{"formula": "Hf5Co2Te2(001)", "sg": "Cmcm, orthorhombic", "case": "slab: large", "xc": "RPBE", "OH adsorption energy (RPBE) [eV]": -1.66}
{"formula": "Li2CdGeS4", "sg": "Pmn21, orthorhombic", "experimental value": "optical gap 3.1 eV (diffuse-reflectance spectroscopy)", "xc": "HSE06", "theoretical bandgap energy [eV]": 3.46}
{"formula": "La3Os2O10", "sg": "C2/m, monoclinic", "xc": "r2SCAN", "volumetric mass density [g/cm^3]": 8.04, "decomposition energy ΔE_d (compound minus competing phases) [meV per atom]": -32, "cohesive energy per atom [eV atom⁻¹]": 6.30}
{"formula": "triclinic CuV2O6", "xc": "the spin-polarised Bethe-Salpeter equation (on G0W0's levels from HSE06)", "lowest ligand-field (d→d) transition energy in the Bethe-Salpeter approach [eV]": 1.43}
{"formula": "Sr8HfTi7O24", "sg": "I4mm, tetragonal", "xc": "r2SCAN+U", "magnetization M [μB/atom]": 0.00}
{"formula": "AgHg2GaS4", "sg": "I-42m", "xc": "r2SCAN", "shear elastic modulus [GPa]": 17, "elastic modulus [GPa]": 46}
{"formula": "NaScP2S6", "sg": "Fdd2, orthorhombic", "xc": "r2SCAN", "energy separation to the next conduction band at the CBM [eV]": 0.15, "minimum splitting between the top two valence bands near the VBM [eV]": 0.00, "hole effective mass in the lightest direction [m_0]": 3.25, "largest principal effective mass of holes [m_0]": 5.77, "magnitude of the exchange splitting of the valence band edge [eV]": 0.00, "vertical energy spacing from the valence band edge to the next band below [eV]": 0.19}
{"formula": "VSi15N32", "sg": "R-3", "case": "(13-41) surface", "xc": "r2SCAN", "surface energy [J m⁻²]": 2.88}
{"formula": "Y3As2S", "sg": "Immm, orthorhombic", "xc": "r2SCAN", "formation energy per atom [eV atom⁻¹]": -2.01}
{"formula": "ZnGa2SiAs4", "sg": "I-42m", "xc": "QSGW with the vertex", "fundamental gap from vertex-corrected quasiparticle self-consistent GW [eV]": 1.94, "minimum direct band gap from QSGW with vertex corrections [eV]": 1.94}
{"formula": "GdBiO3(0001)", "sg": "R-3, rhombohedral", "xc": "r2SCAN", "surface energy [J m⁻²]": 0.24}
{"formula": "GaO", "sg": "Pbca", "xc": "r2SCAN", "volumetric mass density [g/cm^3]": 4.97, "decomposition energy ΔE_d (compound minus competing phases) [meV per atom]": -30, "cohesive energy per atom [eV atom⁻¹]": 4.61}